First-principles data

compound  symmetry  case  theory  remark  result
single gas-phase pair of neutral Fe and Pd atoms  -  lowest potential curve found, separated-atom asymptote set to zero  scalar-relativistic r2SCAN  not checked against measurements  interatomic potential at 0.3 Å 7712.7 eV; interatomic potential at 0.35 Å 5181.2 eV; interatomic potential at 0.4 Å 3600.5 eV; interatomic potential at 0.45 Å 2577.3 eV; interatomic potential at 0.5 Å 1896.2 eV; interatomic potential at 0.6 Å 1017.1 eV
clean anatase TiO$_2$ (101) slab  -  etch step *Ti + *OH + HF(g) → *Ti-F + H2O(g) (HF turning OH into H2O; once the site has reacted with 1 HF), lateral cell area of 1.16 nm²  rev-vdW-DF2//r2SCAN+rVV10  not checked against measurements  binding energy of the reactant on the surface before reaction (negative if bound) -0.68 eV; net reaction energy including product desorption, relative to the separated reactants -0.13 eV; energy change from the separated reactants to the products as adsorbed, desorption not included -0.86 eV
trigonal Al$_3$Pt$_2$  P-3m1  random substitution of aluminum by platinum, 6.0 defects per 100 lattice sites, i.e. 10% of the Al sublattice  r2SCAN on PBEsol geometries  -  estimated relative weight of Al states in the Fermi-level PDOS 14 %; estimated relative weight of Pt states in the Fermi-level PDOS 86 %
Ti(NEt2)4 adsorbed on hydroxylated α-Al2O3(0001), with 15.3 bridging OH per nm²  -  non-dissociative adsorption, θ = 0.73 nm⁻²  r2SCAN+rVV10  -  minimum non-bonding H···H separation, adsorbate to surface 2.04 Å; largest-magnitude change in Ti-N bond length on adsorption (signed) 0.030 Å; largest-magnitude change in C-N bond length on adsorption (signed) 0.016 Å
the gas-phase dissociative electron attachment e⁻ + RuCl → Ru + Cl⁻  -  -  PBE0-D3(BJ)//ωB97X-D3(BJ)  not checked against measurements; includes a large, rough spin-orbit shift; an atom's spin-orbit lowering may be too small  thermochemical threshold at 0 K 0.17 eV
gaseous GeCl3(StBu)  -  name: (tert-butanethiolato)trichlorogermane  ωB97M-V//ωB97X-D3(BJ)  -  Cl 3p character of the excess-electron orbital in the relaxed anion 41 %; Ge 4s character of the excess-electron orbital in the relaxed anion 28 %; Ge 4p character of the excess-electron orbital in the relaxed anion 15 %; S 3p character of the excess-electron orbital in the relaxed anion 11 %; root-mean-square radius of the excess electron's orbital at the optimized anion geometry 2.3 Å
amorphous indium-zinc oxide (1:1 In:Zn)  -  O atom (bonded to 3 In and 1 Zn at 1.98 to 2.38 Å), pristine, quenched model 2  HSE06 on r2SCAN geometries  such values missed their lab check; a learned potential made the glass  nuclear quadrupole coupling constant C_Q of ¹⁷O 3.23 MHz
NHNH* → NHN* + H* on Ni(111)  -  -  r2SCAN+rVV10//rev-vdW-DF2  not checked against measurements  reaction energy for separately adsorbed reactants and products 0.17 eV
monoclinic As2Se3  P21/c  interstitial Si  G₀W₀@r2SCAN + r2SCAN+rVV10 relaxation energies  a lower state may be missing; not converged with the cell's size; not checked against measurements  transition level (2+/0) above E$_v$ 0.86 eV
hydroxylated monoclinic HfO$_2$(-111) slab with surface densities of 2.3 terminal OH, 2.3 bridging OH and 2.3 H$_2$O per nm²  -  etch step *Hf + *OH + HF(g) + HF(g) → *Hf-F + HF(g) + H2O(g) (HF turning OH into H2O, with a second HF as the proton's relay), lateral cell area of 1.31 nm²  rev-vdW-DF2//r2SCAN+rVV10  not checked against measurements  net reaction energy including product desorption, relative to the separated reactants -0.24 eV; lowest reaction energy found among the sites, separated reactants to separated products -0.46 eV
3C-SiC  F-43m  interstitial N  HSE  a lower state may be missing; this method missed its lab check  double donor level (2+/+) above E$_v$ 0.42 eV; double donor level (2+/+) below E$_c$ 1.81 eV; donor level (+/0) above E$_v$ 1.12 eV; donor level (+/0) below E$_c$ 1.10 eV
orthorhombic Al$_3$Ni$_5$  Cmmm  Al vacancy, m2m site (multiplicity 4), a shorter than b  PBEsol + dilute-defect thermodynamics  the same calculation in r2SCAN missed its lab check on diffusion in compounds  apparent defect formation energy at 300 °C, stoichiometric composition 2.05 eV; Arrhenius formation energy at 300 °C in Al-rich material (0.2 at.% excess Al) 2.32 eV; Arrhenius formation energy at 300 °C in Ni-rich material (0.2 at.% excess Ni) 1.77 eV